DFT results

According to transition-state theory on HSE06-D3(BJ)//r²SCAN+rVV10, the reaction Ru(CO)3(dmbd·H)* + H2 → RuH(CO)3* + dmbd·H2 on methylated amorphous SiO2 (a model of SiOCH), with 2.8 Si-CH3 and 1.4 OH per nm², carrying the product of O-H* + Ru(dmbd)(CO)3 → O-Ru(CO)3(dmbd·H)* (1.45 nm² slab cell, gas phase at 10 Pa) (remark: not checked against measurements; one patch of a glass that a learned potential made; the slab may have a lower form) has a kB T² d ln k_des/dT for the gaseous product at 250 °C of 0.66 eV and a decadic logarithm of the rate constant for release of the gaseous product from the surface in s⁻¹ at 250 °C of 10.9.